DFT results

Calculations on Ga on Ge's site next to interstitial O in diamond-cubic Ge (space group Fd-3m) (at the measured lattice, charge -1, C1 but nearly Cs symmetry) with hybrid DFT (HSE06) yield an average O–Ge bond length (2 bonds of the defect O, 64-site supercell, single k-point) of 1.772 Å.